WC gives potassium lanthanum ruthenium oxide (KLaRu2O6) [P4/mmm] a DOS within ~0.2 eV of EF of 0.679 states/eV per atom.